Computed values

Crystal	Space group	Method	V/N [Å^3/atom]
Ba2Ag2ZnO2Te2	I4/mmm	LDA+U	20.4
Y6WS12	R-3	r2SCAN	23.3